Pt5Ni (0 1 0) (Cmmm, orthorhombic), 5.8 Å thick film
functional: DFT-PBEsol
net magnetization: 0.29 μ_B/atom

Li4NpO5 (I4/m, tetragonal)
functional: PBEsol+SOC
net magnetization: 0.08 μ_B/atom